DFT results

compound & case & theory & remark & result \\
\hline
amorphous InGaZnO4 & O atom (bonded to 2 In, 1 Ga and 1 Zn; 3.76 Å from the defect) at interstitial H (charge -1; as a hydroxyl; nearest metals Ga at 2.6 Å, Zn at 2.6 Å, Zn at 2.7 Å, In at 3.0 Å and Ga at 3.2 Å) & DFT-r2SCAN & such values missed their lab check; a learned potential made the glass; it may ionize in a larger cell; metals trap two of the electrons, and in HSE06 such forms are almost never as stable as charge +1; includes a lasting rearrangement of the glass & C_Q(¹⁷O) -2.80 MHz; quadrupole asymmetry parameter η 0.38 \\
amorphous In-Ga mixed oxide with a molar In-to-Ga ratio of 1:1 & O atom (bonded to 3 Ga; 2.64 Å from the defect) at interstitial H (charge +1; as a hydroxyl; nearest metals Ga at 2.5 Å, Ga at 2.7 Å, In at 2.7 Å, In at 2.7 Å and Ga at 2.8 Å) & HSE06 on r2SCAN geometries & such values missed their lab check; a learned potential made the glass & C_Q(¹⁷O) 6.10 MHz \\
amorphous 3:2:1 indium-gallium-zinc oxide & O atom (bonded to 3 In; 2.92 Å from the defect) at an O vacancy (charge +2; the missing O was bonded to 2 In, 1 Ga and 1 Zn; nearest metals Zn at 2.5 Å, In at 2.8 Å, Ga at 2.8 Å, In at 3.3 Å and In at 3.5 Å) & HSE06 on r2SCAN geometries & such values missed their lab check; a learned potential made the glass; includes a lasting rearrangement of the glass & C_Q(¹⁷O) 5.37 MHz \\
amorphous In-Ga-Zn oxide (In:Ga:Zn = 5:1:6) & O atom (bonded to 2 In and 2 Zn at 2.02 to 2.19 Å), defect-free, quenched sample 1 & LAK on r2SCAN geometries & such values missed their lab check; a learned potential made the glass & C_Q(¹⁷O) 2.34 MHz \\
amorphous 2:1:1 indium-gallium-zinc oxide & O atom (bonded to 2 In, 1 Ga and 1 Zn; 3.37 Å from the defect) at an O vacancy (charge 0; the missing O was bonded to 4 In; nearest metals In at 1.9 Å, In at 2.2 Å, In at 2.6 Å, In at 2.7 Å and Zn at 3.2 Å) & DFT-r2SCAN & such values missed their lab check; a learned potential made the glass & C_Q(¹⁷O) 2.73 MHz; quadrupole asymmetry parameter η 0.54 \\
amorphous 2:2:1 indium-gallium-zinc oxide & O atom (bonded to 1 In, 2 Ga and 1 Zn at 1.90 to 2.22 Å), pristine, quenched model 3 & HSE06 on r2SCAN geometries & such values missed their lab check; a learned potential made the glass & C_Q(¹⁷O) -2.90 MHz \\
amorphous 1:1:4 indium-gallium-zinc oxide & O atom (bonded to 4 Zn; 2.91 Å from the defect) at an O vacancy holding one H (charge -1; as H on metal; the missing O was bonded to 2 Ga and 1 Zn; nearest metals Ga at 1.8 Å, Zn at 1.9 Å, Ga at 2.7 Å, Ga at 3.1 Å and Ga at 3.4 Å) & DFT-r2SCAN & such values missed their lab check; a learned potential made the glass; it may ionize in a larger cell; metals trap two of the electrons, and in HSE06 such forms are almost never as stable as charge +1 & C_Q(¹⁷O) -2.23 MHz; quadrupole asymmetry parameter η 0.39 \\
amorphous Ga-Zn mixed oxide with a molar Ga-to-Zn ratio of 2:1 & O atom (bonded to 1 Ga and 3 Zn; 2.83 Å from the defect) at an O vacancy holding one H (charge -1; as H on metal; the missing O was bonded to 2 Ga and 1 Zn; nearest metals Ga at 1.4 Å, Zn at 1.5 Å, Ga at 2.1 Å, Zn at 3.1 Å and Ga at 3.3 Å) & LAK on r2SCAN geometries & such values missed their lab check; a learned potential made the glass; metals trap two of the electrons, and in HSE06 such forms are almost never as stable as charge +1 & C_Q(¹⁷O) -1.87 MHz \\
amorphous 2:3:1 indium-gallium-zinc oxide & O atom (bonded to 2 Ga and 1 Zn; 3.09 Å from the defect) at an O vacancy (charge 0; the missing O was bonded to 1 In and 2 Ga; nearest metals Ga at 1.4 Å, Ga at 1.7 Å, In at 2.3 Å, Ga at 3.5 Å and Zn at 3.6 Å) & LAK on r2SCAN geometries & such values missed their lab check; a learned potential made the glass & C_Q(¹⁷O) 6.12 MHz \\
amorphous In-Ga-Zn oxide (In:Ga:Zn = 1:4:1) & O atom (bonded to 2 In and 2 Ga at 2.00 to 2.21 Å), defect-free, quenched sample 1 & DFT-r2SCAN & such values missed their lab check; a learned potential made the glass; the sign means little, as η is near 1 & C_Q(¹⁷O) 1.43 MHz; quadrupole asymmetry parameter η 0.98 \\
amorphous In-Zn mixed oxide with a molar In-to-Zn ratio of 1:2 & O atom (bonded to 4 Zn; 3.89 Å from the defect) at an O vacancy (charge 0; the missing O was bonded to 2 In and 3 Zn; nearest metals Zn at 2.0 Å, In at 2.0 Å, Zn at 2.1 Å, In at 2.2 Å and Zn at 2.5 Å) & HSE06 on r2SCAN geometries & such values missed their lab check; a learned potential made the glass; it may ionize in a larger cell & C_Q(¹⁷O) 2.63 MHz \\
amorphous In-Zn mixed oxide with a molar In-to-Zn ratio of 2:1 & O atom (bonded to 1 In and 3 Zn at 1.91 to 2.13 Å), pristine, quenched model 2 & r2SCAN with semicore states & such values missed their lab check; a learned potential made the glass & C_Q(¹⁷O) 1.26 MHz \\
amorphous 1:3:2 indium-gallium-zinc oxide & O atom (bonded to 1 In and 2 Ga; 3.20 Å from the defect) at interstitial H (charge -1; as a hydroxyl; nearest metals Ga at 2.4 Å, Ga at 2.5 Å, Ga at 2.5 Å, Ga at 2.7 Å and In at 3.3 Å) & LAK on r2SCAN geometries & such values missed their lab check; a learned potential made the glass; it may ionize in a larger cell; metals trap two of the electrons, and in HSE06 such forms are almost never as stable as charge +1 & C_Q(¹⁷O) 5.54 MHz \\
amorphous 1:1:2 indium-gallium-zinc oxide & O atom (bonded to 1 In, 1 Ga and 2 Zn; 3.36 Å from the defect) at interstitial H (charge -1; as H on metal; nearest metals Zn at 1.7 Å, Ga at 1.7 Å, Zn at 2.9 Å, Zn at 3.0 Å and In at 3.3 Å) & HSE06 on r2SCAN geometries & such values missed their lab check; a learned potential made the glass; usually not the lowest form at this charge; includes a lasting rearrangement of the glass & C_Q(¹⁷O) 4.49 MHz \\
amorphous 4:1:1 indium-gallium-zinc oxide & O atom (bonded to 2 In and 1 Ga; 4.00 Å from the defect) at an O vacancy holding one H (charge +1; as H on metal; the missing O was bonded to 4 In; nearest metals In at 2.0 Å, In at 2.1 Å, In at 2.2 Å, In at 2.8 Å and In at 3.7 Å) & DFT-r2SCAN & such values missed their lab check; a learned potential made the glass & C_Q(¹⁷O) 5.30 MHz; quadrupole asymmetry parameter η 0.11 \\
amorphous In-Zn oxide (In:Zn = 1:3) & O atom (bonded to 3 Zn; to 4 Zn without the defect; 1.72 Å from the defect) at interstitial H (charge +1; as a hydroxyl; nearest metals Zn at 2.5 Å, Zn at 2.5 Å, Zn at 2.5 Å, Zn at 2.6 Å and Zn at 2.7 Å) & LAK on r2SCAN geometries & such values missed their lab check; a learned potential made the glass & C_Q(¹⁷O) 3.06 MHz \\
amorphous 5:1:3 indium-gallium-zinc oxide & O atom (bonded to 1 In, 1 Ga and 2 Zn; 3.16 Å from the defect) at interstitial H (charge -1; as a hydroxyl; nearest metals Zn at 2.7 Å, In at 2.8 Å, In at 2.8 Å, In at 2.8 Å and Zn at 2.9 Å) & HSE06 on r2SCAN geometries & such values missed their lab check; a learned potential made the glass; it may ionize in a larger cell; metals trap two of the electrons, and in HSE06 such forms are almost never as stable as charge +1; includes a lasting rearrangement of the glass & C_Q(¹⁷O) 2.40 MHz \\
amorphous In-Ga mixed oxide with a molar In-to-Ga ratio of 3:1 & O atom (bonded to 1 In and 3 Ga at 1.90 to 2.50 Å), pristine, quenched model 2 & DFT-r2SCAN & such values missed their lab check; a learned potential made the glass & C_Q(¹⁷O) 4.48 MHz; quadrupole asymmetry parameter η 0.76 \\
amorphous Ga-Zn mixed oxide with a molar Ga-to-Zn ratio of 1:2 & O atom (bonded to 1 Ga and 3 Zn; 3.58 Å from the defect) at interstitial H (charge +1; as a hydroxyl; nearest metals Ga at 2.4 Å, Zn at 2.4 Å, Zn at 2.4 Å, Zn at 2.7 Å and Zn at 2.9 Å) & LAK on r2SCAN geometries & such values missed their lab check; a learned potential made the glass; includes a lasting rearrangement of the glass & C_Q(¹⁷O) -2.57 MHz \\
amorphous 4:2:3 indium-gallium-zinc oxide & O atom (neighbours Zn at 1.99 Å (which has 4 O), In at 2.07 Å (4 O), In at 2.10 Å (6 O), Zn at 2.47 Å (4 O); 2.62 Å from the defect) at interstitial H (charge -1; as H on metal; nearest metals Zn at 1.7 Å, In at 2.0 Å, Zn at 2.4 Å, Ga at 3.2 Å and In at 3.2 Å) & HSE06 on r2SCAN geometries & such values missed their lab check; a learned potential made the glass; usually not the lowest form at this charge & C_Q(¹⁷O) 5.28 MHz; quadrupole asymmetry parameter η 0.21 \\
amorphous 10:1:1 indium-gallium-zinc oxide & O atom (bonded to 4 In at 2.15 to 2.26 Å), pristine, quenched model 1 & HSE06 on r2SCAN geometries & such values missed their lab check; a learned potential made the glass & C_Q(¹⁷O) 1.90 MHz \\